{"formula": "tetragonal ordered K1.5Na1.5Bi", "sg": "P-4m2", "xc": "r2SCAN+rVV10", "fraction of the positive contribution to thermal expansion canceled by modes with negative Grüneisen parameters at room temperature (r2SCAN) [%]": 0.00, "(∂T/∂P)_S at room temperature (r2SCAN+vdW) [K/GPa]": 26.9}
{"formula": "triclinic TiSnF6 (001)", "sg": "P1", "xc": "DFT-r2SCAN", "surface energy per unit area [J/m²]": 0.14}
{"formula": "orthorhombic Na2AuAs", "sg": "Cmcm", "case": "temperature: 600, bands: hse06, carriers: electrons, doping: 19", "xc": "AMSET without the carriers' screening of phonons (r2SCAN's bands fitted to HSE06's, with spin-orbit coupling)", "S (AMSET, ne = 10¹⁹ cm⁻³, T = 600 K) [μV K⁻¹]": -290, "AMSET power factor at 600 K and optimal electron doping [μW/(cm K²)]": 20.2, "(S²σ)_max along the best-performing axis (n-type, T = 600 K, AMSET) [μW/(cm K²)]": 48.2, "best-to-worst-axis S²σ ratio at 600 K from AMSET, at the electron concentration that maximizes the best-axis S²σ": 8.0, "peak dimensionless figure of merit for electron carriers at 600 K with an assumed phonon thermal conductivity κph": 0.74}
{"formula": "rhombohedral SiS2F12", "sg": "R-3m", "xc": "HSE06+D3", "mean atomic volume [Å³ per atom]": 15.7}
{"formula": "ZnCrTeO6", "sg": "P42nm", "case": "temperature: 300", "xc": "Boltzmann equation in r2SCAN+U", "remark": "without scattering by spins", "average lattice thermal conductivity at room temperature (r2SCAN+U) [W/m·K]": 8.20, "lattice thermal conductivity along the least conductive direction at room temperature (BTE, r2SCAN+U) [W/m·K]": 7.35, "r2SCAN+U Boltzmann-transport phonon thermal conductivity anisotropy factor (highest/lowest direction) at room temperature": 1.18}
{"formula": "tetragonal Ti2Nb2In", "sg": "I4/mmm", "xc": "DFT-r2SCAN", "decomposition energy (negative if stable) [meV per atom]": -8, "density of states at the Fermi level [per eV per atom]": 0.90}
{"formula": "hexagonal LaGaC3", "sg": "P6/mmm", "xc": "DFT-r2SCAN", "shear modulus G [GPa]": 81, "elastic modulus (E) [GPa]": 201}
{"formula": "monoclinic Sr3MoO6", "sg": "P2_1/c", "xc": "DFT-r2SCAN", "κ-weighted median phonon MFP (r2SCAN, BTE, 300 K) [nm]": 2.7, "proportion of heat-carrying phonon scattering due to four-phonon interactions in an r2SCAN BTE calculation at room temperature [%]": 14.0}
{"formula": "KNaPbCd3O6", "sg": "P3112", "xc": "DFT-r2SCAN", "mass per unit volume [g/cm³]": 7.08, "decomposition energy (negative if stable) [meV per atom]": 35, "energy of cohesion [eV atom⁻¹]": 3.41}
{"formula": "monoclinic GdNbO4 (010)", "sg": "C2/c", "xc": "DFT-r2SCAN", "E_vac − E_VBM [eV]": 7.62}
{"formula": "cubic Ba2C3", "sg": "I-43d", "xc": "DFT-r2SCAN", "bulk elastic modulus [GPa]": 48}
{"formula": "monoclinic NiGeO3", "sg": "C2/c", "xc": "Boltzmann equation in the hybrid HSE06", "remark": "without scattering by spins", "maximum-to-minimum directional phonon thermal conductivity ratio at room temperature from HSE06": 1.9, "smallest eigenvalue of the HSE06 κl tensor at room temperature [W/m·K]": 8.27, "average lattice thermal conductivity at room temperature from the Boltzmann transport equation (HSE06) [W/m·K]": 11.19}